1. Nb₃V₈Sn (P3m1): r²SCAN calculated band gap with spin-orbit coupling 0.00 eV
2. LiMn₂S₄ (P2/m): HSE calculated band gap 0.29 eV
3. TlMn₂InCl₆ (C2/c): r²SCAN+U+rVV10 band centre from the valence band top (filled shells, In 5s) -1.87 eV, electrons per atom (filled shells, In 5p) 0.8, electrons per atom (filled shells, Cl 3p) 5.6, band centre from the valence band top (filled shells, Cl 3p) -2.92 eV
4. Mn5Si3 (I4/mcm): r²SCAN calculated band gap 0.00 eV; vs measured: Mn5Si3 (P63/mcm): band gap 0 eV (metallic, no gap)
5. KAl(SO₄)₂ (C2/m): r²SCAN+SOC valence spin splitting 0.00 meV, valence spin splitting coefficient α 0.00 eV Å, conduction spin splitting 0.00 meV, conduction spin splitting coefficient α 0.00 eV Å
6. Ti₄Nb₄Mo₃ (C2/m): r²SCAN width of hyperbolic range 0.00 eV, mean interband ε2 from 800 to 2500 nm 60
7. Li₂HfCl₆ (P3̄1c): HSE calculated least direct gap 5.58 eV, calculated band gap with spin-orbit coupling 5.37 eV, calculated least direct gap with spin-orbit coupling 5.51 eV
8. W₃MoTe₂Se₆ (P3m1): r²SCAN+rVV10 electron mass (in the ab plane) 0.51 m_e
9. Sc₃CoCu₂ (P4/mmm): r²SCAN (remark: metallic, and in good metals electrons carry most of the heat) bulk over shear modulus 1.91, longitudinal sound speed 5.52 km/s, transverse sound speed 3.07 km/s, mean sound speed 3.42 km/s, Debye temperature 399 K, minimum lattice thermal conductivity 1.0 W/(m K)
10. Pt₃Al₅Si (C2/c): r²SCAN unscreened plasma energy of free electrons 5.88 eV, least unscreened plasma energy over polarisations 5.66 eV, lowest plasmon 17.86 eV, plasmonic quality −ε1/ε2 at 633 nm 3.0, sunlight absorbed by an opaque piece 22 %, daylight through a 10 nm film 58 %
11. Y₃Pd₂In (P4/mmm): r²SCAN reflectance (450 nm) 40 %, reflectance (550 nm) 52 %, reflectance (633 nm) 48 %, reflectance (650 nm) 47 %
12. LaAuGe3 (Cmcm): r²SCAN plasma frequency 5.50 eV, rms Fermi velocity 8.10 ×10⁵ m/s, resistivity times mean free path 14.3 ×10⁻¹⁶ Ω m², lowest plasma frequency 2.92 eV, highest plasma frequency 6.55 eV, resistivity times mean free path along best axis 10.8 ×10⁻¹⁶ Ω m²
13. BaMgAgAl2 (Imm2): r²SCAN log moment slope with log volume -0.67, hydrostatic bulk modulus 47.9 GPa
14. Zr3Pt2In3 (P-62m): r²SCAN bulk modulus 128 GPa
15. Rb3CeAc2O6 (C2/m): r²SCAN+U shifted to the HSE06 gap refractive index at long wavelengths 1.83, electronic permittivity 3.35, refractive index at 589 nm 1.87, birefringence at long wavelengths 0.065, birefringence at 589 nm 0.067, onset of direct absorption at 1 per μm 3.33 eV
16. La₅Ti₂O₁₂ (C2/m): r²SCAN electrons per atom (filled shells, La 5d) 1.1, band centre from the Fermi level (filled shells, La 5d) -1.89 eV, electrons per atom (filled shells, La 4f) 0.2, band centre from the Fermi level (filled shells, La 4f) -0.95 eV, electrons per atom (filled shells, Ti 3d) 1.9, band centre from the Fermi level (filled shells, Ti 3d) -2.77 eV